DFT results

hydroxyl-covered monoclinic ZrO2(-111) with a bridging OH density of 4.5 × 10¹⁴ cm⁻², surface Zr atom (bonded to 6 O; 1.8 Å below the adsorbate-free surface's top heavy atom) beside intact adsorbed Ti(NMe2)4, adsorption density 0.75 nm⁻² by PBEsol ΔSCF on r2SCAN+rVV10 geometries (remark: its lab check passed, but had no case like this; a bond of the surface opens; less sure for a transition metal in a compound) -> Zr 3d5/2 binding energy shift relative to the substrate peak 0.13 eV